HSE run on Sc₂CoAl₃ (space group P6₃/mmc) finished: computed band gap Eg = 0.00 eV